In$_3$Ga$_2$As$_3$Sb$_2$ (Imm2, No. 44), (010) slab, 6.5 Å thick / DFT-HSE06 / ionization potential 4.7 eV
Y2ZnSb4 (P-4m2) / DFT-PBEsol / density of states within about 0.4 eV of the Fermi level 0.302 states/eV per atom
AuAgTe4 (P2/c), neutral Ag vacancy, 24-atom cell, from the pure elements / PBEsol+D3(BJ) (remark: doubtful: it includes the strain energy of another functional's geometry) / formation energy 0.9 eV
TiRu$_2$Ni intermetallic (P4/mmm, No. 123) / DFT-r2SCAN / volume 13 Å³ per atom
lithium magnesium platinum antimonide LiMgPtSb (F$\bar{4}$3m, No. 216), neutral Pt on the Sb site, 32-atom supercell, elemental reference states / vdW-DF (remark: doubtful: it includes the strain energy of another functional's geometry) / formation energy -1.2 eV
Pb$_7$S$_2$Se$_2$Te$_3$ (C2/m, No. 12), neutral Li interstitial, 42-atom supercell / DFT-HSE06 (remark: doubtful) / net spin moment of the cell 0.000 μB / largest spin moment on one atom 0.000 μB
palladium copper arsenide Pd$_6$CuAs (C2/m, No. 12), Au-for-Cu substitution, 1 out of 4 / DFT-r2SCAN / lattice constant a 5.890 Å / lattice constant b 5.874 Å / lattice constant c 7.426 Å / mean distance from the doped site to its 12 nearest neighbours 2.774 Å / change in volume per atom 1.736 %
RaPo (Fm$\bar{3}$m, No. 225), (001) slab, 14.6 Å thick / DFT-HSE06 / electron affinity 2.3 eV
Fe$_6$CoNi$_5$ intermetallic (P4/mmm, No. 123) / DFT-PBEsol / lattice constant a 3.502 Å / lattice constant c 10.53 Å
Nb$_2$MoNi intermetallic (P4/mmm, No. 123) / DFT-HSE06 / theoretical band gap 0.0 eV
NiAg$_8$ intermetallic (I4/mmm, No. 139), neutral H interstitial, 27-atom supercell / DFT-r2SCAN / largest shift of a host atom 0.051 Å
Nb$_2$VAu intermetallic (P4/mmm, No. 123) / DFT-r2SCAN / lattice constant a 3.241 Å / lattice constant c 6.368 Å / density 10.77 g/cm³ / mean distance to the nearest neighbour 2.748 Å / shortest distance between two atoms 2.702 Å
tantalum selenide TaSe$_2$ (Cm, No. 8), Si-for-Se substitution (site 1 of 2), 1 out of 24 / HSE06+D3(BJ) / substitution energy 2.3 eV
CsKNiC$_4$N$_4$ (C2/c, No. 15), neutral vacant K site, 44-atom supercell / HSE03 / theoretical widest gap near the Fermi level 3.805 eV / net spin moment of the cell 1 μB / largest spin moment on one atom 0.474 μB
Co$_2$Ni intermetallic, (001)-oriented film, ~10 Å thick ({100} of the parent cubic lattice), outermost Co replaced by Ru / DFT-r2SCAN (remark: doubtful) / density of states within about 0.2 eV of the Fermi level 0.889 states/eV per atom / spin polarisation near the Fermi level -65.58 %
scandium niobium silicide ScNb$_2$Si$_2$ (P4/mbm, No. 127), neutral vacant Nb site, 30-atom supercell, elemental reference states / r2SCAN+D3(BJ)+SOC / formation energy 4.0 eV
PdAuCu$_3$ intermetallic (C2/c, No. 15) / EAM (force field) (remark: without LO-TO splitting) / highest zone-center phonon frequency 221 cm⁻¹
LaYAgCu intermetallic (F$\bar{4}$3m, No. 216), (110) slab, 10.2 Å thick / MS-PBEl / density of states within about 0.2 eV of the Fermi level 0.937 states/eV per atom
La$_2$Zn$_7$Ga intermetallic (P$\bar{4}$m2, No. 115), neutral vacant La site, 30-atom supercell, elemental reference states / r2SCAN+SOC (remark: doubtful: it includes the strain energy of another functional's geometry) / formation energy 4.0 eV
Mg$_{14}$YSn intermetallic (Amm2, No. 38), Cd-for-Mg substitution (site 4 of 7), 1 out of 42 / DFT-r2SCAN / substitution energy -0.3 eV
1T-VS$_2$, W-for-vanadium substitution, 1 out of 9 / r2SCAN+D3(BJ) / density of states within about 0.4 eV of the Fermi level 0.502 states/eV per atom / spin polarisation near the Fermi level 40.01 % / net spin moment of the cell 4.446 μB / largest spin moment on one atom 0.779 μB
Sc$_6$Si$_2$C (Fm$\bar{3}$m, No. 225) / DFT-PBEsol / bulk modulus 90 GPa
calcium tin oxide Ca$_3$Sn$_2$O$_7$ (Cmc2$_1$, No. 36) / DFT (LDA) (remark: doubtful: it includes the strain energy of another functional's geometry) / formation energy -2.8 eV per atom
lanthanum yttrium selenide La$_4$YSe$_5$ (I4/mmm, No. 139), P-for-Se substitution (next to 6 La), 1 out of 25 / DFT (LDA) / density of states within about 0.4 eV of the Fermi level 0.501 states/eV per atom